Crystal; System; Functional; Remark; Result
amorphous SiO2 with 4.1 OH/nm²; "band of the rock of CH3 bonded to C (mixed with the C-C stretch of CH3 bonded to C; the higher in wavenumber of 2 such; 2 modes per cell) at the reacting site after the step O-H* + O-Hf(NEtMe)3* → (O)2Hf(NEtMe)2* + HNEtMe (earlier: Hf(NEtMe)4 binds at O-H and loses NEtMe as HNEtMe), 1.5 nm² cell"; rev-vdW-DF2; "not checked against measurements; one small patch, and a learned potential made the glass; the product may have lower forms"; IIR per cell (E ⊥ surface) 4.2 km/mol
hydroxylated α-Al2O3(0001) surface with 15.3 bridging OH groups per nm²; band of the symmetric Si-H stretch of SiH3 bonded to O (one mode per cell) at the reacting site after the step O-H* + SiH3(NSi2H6) → O-SiH3* + disilazane, 1.4 nm² cell; r2SCAN+rVV10; "not checked against measurements; the product may have lower forms"; IIR per cell (E ⊥ surface) 33 km/mol
NH2/NH-terminated β-Si3N4(0001) (6.0 NH2 nm⁻², 6.0 NH nm⁻²); "band of the twist of NH2 bonded to two Si (mixed with the Mo-N stretch of N bonded to Mo and Si; the higher in wavenumber of 2 such; one mode per cell) at the reacting site after the step N-MoF5* + NH3 → N-MoF4(NH2)* + HF (earlier: MoF6 binds at N-H and loses F as HF; one surface proton had also moved), 1.5 nm² cell"; DFT-PBEsol; "not checked against measurements; the product may have lower forms; rough, from few k-points"; integrated IR absorption intensity per cell, summed over both in-plane polarisations 210 km/mol
hydroxylated (10-10) face of wurtzite-phase ZnO with singly coordinated OH at 3.0 nm⁻², bridging OH at 3.0 nm⁻² and molecular H2O at 3.0 nm⁻²; band of the torsion of OH bonded to Zn (4 modes per cell), 1.3 nm² cell; DFT-PBEsol; not checked against measurements; IIR per cell (E ⊥ surface) 0.4 km/mol
Ge(110) covered with hydrogen except at the reacting site; band of the wag of SiH2 bonded to Ge and Si (one mode per cell) at the reacting site after the step Si2H6(g) → Si2H5* + H* (at two bonded surface atoms (bare Ge and bare Ge)), 1.4 nm² cell; DFT-PBEsol; "not checked against measurements; the product may have lower forms"; IIR per cell (E ⊥ surface) 57 km/mol
H2S/zb-ZnS(110) (one molecule per top-layer Zn, 1/3 dissociated into SH and H); "band of the S-H stretch of SH2 bonded to Zn (mixed with the S-H stretch of SH bonded to Zn; the highest in wavenumber of 6 such; one mode per cell), 1.2 nm² cell"; rev-vdW-DF2; not checked against measurements; IIR per cell (E ⊥ surface) 0.0 km/mol
otherwise H-covered 4H-SiC(11-20); "band of the Si-H stretch of SiH bonded to three C (the lower in wavenumber of 2 such; one mode per cell) at the reacting site before the step SiH4(g) → SiH3* + H* (at two bonded surface atoms (bare Si and bare C)), 1.1 nm² cell"; DFT-PBEsol; "not checked against measurements; rough, from few k-points"; integrated IR absorption intensity per cell, summed over both in-plane polarisations 130 km/mol
Si(001)-(2×1) surface terminated with hydrogen except at the reaction site; band of the O-H stretch of OH bonded to Ge (one mode per cell) at the reacting site after the step H2O(g) → OH* + H* (at the two atoms of one dimer (bare Ge and bare Ge)), 2.4 nm² cell; DFT-PBEsol; "not checked against measurements; the product may have lower forms"; IIR per cell (E ⊥ surface) 16 km/mol
hydroxyl-terminated monoclinic HfO2(-111) with 2.3 terminal and 2.3 bridged OH per nm²; "band of the bend of OH bonded to two Hf (the lower in wavenumber of 2 such; one mode per cell) at the reacting site before the step OH* + CF3COOH → O2CCF3* + H2O, 1.3 nm² cell"; DFT-PBEsol; not checked against measurements; IIR per cell (E ⊥ surface) 25 km/mol
AlN(10-10), with one F on each top Al and one H on each top N; band of the bend of NH bonded to three Al (12 modes per cell), 0.9 nm² cell; DFT-PBEsol; not checked against measurements; IIR per cell (E ⊥ surface) 30 km/mol
clean (0001) surface of ruthenium; "band of the in-plane vibration of H bonded to three Ru (the lower in wavenumber of 2 such; one mode per cell) at the reacting site after the step N2H4 → NHNH2* + H* (N2H4 dissociates at a bond to H), 1.0 nm² cell"; DFT-PBEsol; "not checked against measurements; the product may have lower forms"; IIR per cell (E ⊥ surface) 0.0 km/mol